| Crystal | Space group | Case | Theory | Remark | Result |
|---|---|---|---|---|---|
| single Sn_Ru defect on a site 0.8 Å under the stepped (10-15) surface of Ru | - | - | RPBE on rescaled rev-vdW-DF2 geometries | the same calculation in rev-vdW-DF2 missed its lab check on pure metals | formation energy of substitutional Sn on the Ru site (relative to bulk solid α-Sn and Ru) -1.28 eV; E_segr from a like site at 3.9 Å depth to this site (negative if exothermic) -1.98 eV |
| SiC | F-43m | interstitial He at the extrinsic stacking fault on (111), charge 0 | r²SCAN | - | Bader charge of He at the lowest-energy site in or adjacent to the fault -0.10 e; nearest-neighbour distance for He at its most stable site in or next to the fault 2.012 Å; Bader charge on He in the bulk-like region far from the fault -0.12 e; distance between He and its closest neighboring atom, far from the fault 1.945 Å; defect relaxation volume away from the fault, in the bulk-like region 3.9 Å³ |
| clean monoclinic WO3(001) | - | ordered monolayer of the phosphonic acid C8H19O3P (R-PO(OH)2 → RPO3H* + H*, R = octyl, H* on a surface anion), 3.69 molecules per nm², 2 per cell | optB88-vdW on rev-vdW-DF2 geometries | not checked against measurements; protons moved, so the layer isn't quite the equation's product | average reaction energy per adsorbate (uncoated surface and gas as reference, negative = favourable) -2.89 eV |
| diamond cubic silicon | Fd-3m | germanium on a lattice site neighboring the hydrogen interstitial, net spin 0 μB at charge +1 and 1 μB at charge 0 | DD-r2SCAN | one charge is never the lowest (negative U) | offset ΔQ of the potential energy curve minima for charge states +1 and 0 0.61 amu^½ Å; largest single-atom relaxation between charge states +1 and 0 0.04 Å |
| zircon-type hafnium orthosilicate | - | silicon monovacancy, charge +1, spin 3/2, about Cs symmetry, nucleus: O with 1 Si at 1.63 Å and 2 Hf at 2.15 to 2.31 Å, 2.19 Å from the atom with the most spin | PBEsol on HSE06 geometries | this charge is never the stable one; a lower, rearranged state exists; the state is in doubt; the ground state is unsure; the sign means little, as η is near 1 | ¹⁷O quadrupole coupling constant -4.16 MHz |
| bare Mo(110) | - | reaction MoCl5 → MoCl4* + Cl* at a full inhibitor layer of phenol (bound by phenol → C6H5O* + ½ H2; 2.6 per nm²), 1.54 nm² cell | r2SCAN+rVV10 | - | reacting Mo-Cl distance at the transition state (shorter of two) 2.55 Å; reacting Mo-Cl distance at the transition state (longer of two) 3.10 Å |
| interstitial H in loosely packed, low-density amorphous InGaZnO4 (5.53 g/cm³) | - | mean over sites | DD-PBE0 | a learned potential made the glass; not checked against measurements; some of its traps are shallow in r2SCAN, and may ionise in a larger cell | E_CBM - E(+1/-1) -0.03 eV; E_c − E(+1/-1), both charge states taken after any downhill hop -0.05 eV |
| amorphous SiN:H network in which H makes up 20% of the atoms (Si44N62H26 cell) | - | reaction Si-H + HF → Si-F + H2 of one molecule with one Si-H bond, at one 1.48 Å bond picked for a low transition state, with the attacked Si bonded to H at 1.48, N at 1.71, N at 1.76 and N at 1.79 Å, and the leaving H to 1 Si | r2SCAN+rVV10 | the glass is a bond-switching model; other bonds change too; the highest of 2 saddles; a higher saddle may lie on the way | zero-point energy (ZPE) contribution to the transition state energy, referenced to the isolated molecule and the empty glass -0.07 eV |
| gas-phase activation of CH3OH by Ru(tmm)(CO)2 leading to the oxidative addition product RuH(CH3O)(tmm)(CO)2 | - | tmm: trimethylenemethane | r2SCAN-D4//ωB97X-D3(BJ) | the same calculation in ωB97M-V missed its lab check on activation energies | enthalpy of activation at 298 K (singlet pathway, from separated reactants) 64.5 kJ mol⁻¹ |
| gas-phase dissociative electron attachment e⁻ + 1,4-C6H4(NH2)2 → C6H6N⁻ (SMILES Nc1cc[c]cc1) + NH2 | - | parent molecule: 1,4-diaminobenzene | B2GP-PLYP-D3(BJ)//ωB97X-D3(BJ) | not checked against measurements | 0 K thermochemical limit for the reaction 3.41 eV |
| an O vacancy holding one H in amorphous Ga-Zn oxide (Ga:Zn = 2:1) | - | mean over 4 sites with 2 Ga + 2 Zn around the site, Fermi level at the conduction band minimum, against ½O2 and ½H2 | HSE | a learned potential made the glass; not checked against measurements; some of its traps are shallow in r2SCAN, and may ionise in a larger cell | defect formation energy E^f[X^q] for q = -1 4.66 eV |
| aqueous cleavage of the Si-Si bond of SiH3-SiH3 (a cluster model of silicon) by F⁻ | - | 3 further explicit waters, etchant at 1 mol/L, associative path | DLPNO-CCSD(T)/CBS//B3LYP-D4 plus ωB97M-V/SMD solvation | this method missed its lab check; no saddle was found, so a constrained structure stands in for it; in ωB97M-V/SMD it lies below a neighboring minimum, so is no barrier from that side | relative Gibbs energy of TS2 (Si-Si cleavage, 25 °C, separated reactants = 0) 87.8 kJ mol⁻¹ |
| ScF3(100) (5-fold-coordinated site) | - | reaction Sc(NMe2)2* + F* → Sc vacancy + ScF(NMe2)2(g) at a top Sc atom (originally bonded to 5 F), 1.62 nm² cell | HSE06-D3(BJ)//r2SCAN+rVV10 | not checked against measurements; a state may be metastable; the vacancy's form may be peculiar to r2SCAN+rVV10 | energy cost of releasing the etch product from the surface into the gas phase 5.61 eV |
| polar orthorhombic Hf0.5Zr0.5O2 (space group Pca2_1) with 3.12% of the cations replaced by La and 3.12% by Ta | - | stress-free, one quasi-random Hf15Zr15LaTaO64 cell | r2SCAN+rVV10 | - | unit-cell volume per cation site 33.81 Å³; ⟨δ_polar⟩ of the anions from fluorite sites 0.284 Å |
| perovskite SrZrO3 with 4 Sr replaced by Ba in a supercell of 8 formula units | - | one quasi-random cell, stress-free, space group Pmm2, pseudocubic axes a ≤ b ≤ c | PBEsol on r2SCAN+rVV10 geometries | this method missed its lab check | high-frequency dielectric constant along a 4.79; bb component of the electronic dielectric tensor 4.79; ε_∞ along c 4.86 |
| gaseous Ge(SH)⁻ | - | triplet, anion of: (sulfanyl)germanium | ωB97X-D3(BJ) | - | Ge–S interatomic distance 2.367 Å |
| amorphous mixed oxide of indium, gallium and zinc in the atomic proportions 10:1:1 | - | In atom (with a share of the trapped electrons; neighbours O at 2.10, 2.13, 2.16 and 2.35 Å; nearest metal In at 2.83 Å; 3.87 Å from the defect) at interstitial H (charge -1; as a hydroxyl; nearest metals Ga at 2.4 Å, In at 2.8 Å, In at 3.0 Å, In at 3.1 Å and In at 3.1 Å) | HSE06 on r2SCAN geometries | such values missed their lab check, which had only other elements; a learned potential made the glass; metals trap two of the electrons, and in HSE06 such forms are almost never as stable as charge +1; includes a lasting rearrangement of the glass | ¹¹⁵In quadrupolar coupling constant C_Q 164 MHz; electric-field-gradient (EFG) asymmetry η 0.63 |
| elementary step CH2CCH2* → CH2CCH* + H* at the Al/Rh-terminated (110) surface of RhAl | - | - | r2SCAN+rVV10//rev-vdW-DF2 | the same calculation in rev-vdW-DF2 missed its lab check | activation energy from the adsorbed reactant 0.76 eV; transition-state energy relative to the gas-phase reactant -1.04 eV |
| gas-phase ion-pair formation e⁻ + NiCp(OH) → Ni(OH)⁺ + Cp⁻ + e⁻ | - | - | ωB97M-V//ωB97X-D3(BJ) | not checked against measurements | 0 K thermochemical limit for the reaction 10.00 eV |
| Cl substituting for Al at the Σ3 (112)[1-10] symmetric tilt grain boundary in CsCl-type RuAl | - | one solute atom per 0.87 nm² | GGA-PBEsol | not checked against measurements | solute segregation energy to the energetically preferred site from a substitutional site in bulk RuAl (negative if bound) -0.85 eV |
| amorphous Al2O3 with a surface OH density of 7.2 nm⁻² | - | surface O atom (bonded to H and Al, and to Mo of the adsorbate; 0.5 Å below the adsorbate-free surface's top heavy atom) beside reacted Mo(NMe2)4 (turned into C8H25MoN4 (with H from the slab, on O)), coverage 0.90 per nm² | r2SCAN on r2SCAN+rVV10 geometries | one small patch, and a learned potential made the glass; the surface is metastable, as it has a lower form; other products may be lower | atoms-in-molecules (AIM) charge on O in the ground state -1.36 e; Q_Bader of O (final state, incl. core-hole charge) -1.05 e |
| OH-terminated amorphous HfO2 (6.7 OH nm⁻²) | - | reaction C3H9Si* + H2O → C3H10OSi + H* at a full inhibitor layer of hexamethyldisilazane (bound by SiMe3(NHSiMe3) + H* → SiC3H9* + SiC3H11N; 2.5 per nm²), 1.19 nm² cell | r2SCAN+rVV10 | one patch of a glass that a learned potential made | d(H–O) of the new bond in the product 0.96 Å |
| polar orthorhombic (Pca21) HfO2 with In on 6.25% of the cation sites and compensating vacancies on 1.56% of the O sites | - | (111) film at -2% biaxial strain, one quasi-random Hf30In2O63 cell | r²SCAN | not checked against measurements | lattice parameter a 5.209 Å; cell length b 5.005 Å; cell parameter c 5.047 Å |
| Al(CH3)3 on a clean TiN(100) slab | - | coverage 0.86 per nm², intact | vdW-DF2 | - | closest bonding distance of adsorbate Al to surface N 2.00 Å |